Calculated properties

monoclinic Na<sub>2</sub>CdGe<sub>2</sub>Se<sub>6</sub> (Cc), Mn in an interstitial position by r2SCAN+rVV10 → ΔV on adding one Mn atom 15.1 Å^3, Mn-induced change in net cell magnetic moment (one atom added) 5 μ_B